{"compound": "Hf2TaSn", "space_group": "Cmcm", "method": "HISS", "density of states within about 0.2 eV of the Fermi energy [states/eV per atom]": 0.617}